DFT results

Crystal, Theory, Remark, Result
"largely disordered Zr₃Ni on top of amorphous ZrO₂, with 7 O/nm² at the interface", r2SCAN meta-GGA, a learned potential made the glass, workfunction of the detached gate metal 3.468 eV
film of monoclinic Al₂O₃(100) on PbZrO₃(001), r2SCAN+rVV10, -, work per unit area to separate the interface into two free surfaces 1.90 J/m^2; minimum distance across the interface d_min 1.87 Å; interface dipole potential step ΔV 1.27 eV